DFT results

When an In atom (with a share of the trapped electrons; neighbours O at 2.08, 2.10 and 2.11 Å; nearest metal In at 2.95 Å; 6.15 Å from the defect) at an O vacancy holding one H (charge -1; as H on metal; the missing O was bonded to 3 In; nearest metals In at 1.9 Å, In at 2.0 Å, In at 2.2 Å, Zn at 3.0 Å and In at 3.1 Å) in InGaZnO4 (amorphous) is calculated with r²SCAN ΔSCF (remark: not checked against measurements; a learned potential made the glass; it may ionize in a larger cell; metals trap two of the electrons, and in HSE06 such forms are almost never as stable as charge +1; without the cell's charged background, about 0.2 eV higher per unit of positive charge), the core-level In 3d binding-energy shift (relative to its element's mean in the defect-free film) is -0.46 eV.